Calculated properties

wurtzite CdSe(10-10) surface (P63mc, #186), 15.2-Å-thick slab by r2SCAN -> ionization potential 6.0 eV [lab value: CdSe (wurtzite, P63mc): ionisation energy 6.62 eV (photothreshold)]
SrCeO3 (P3m1), (11-20) surface, 9.6 Å film by HSE06 -> ionization potential 5.1 eV
Cd2SeTe (R3m), (11-20) surface, 9.1 Å film by PBEsol -> ionization potential 5.5 eV
BiSbSeTe2, neutral V_Te center (site 3 of 4) in a sheet, 20 atoms per supercell by r2SCAN (remark: doubtful) -> ionization potential 5.0 eV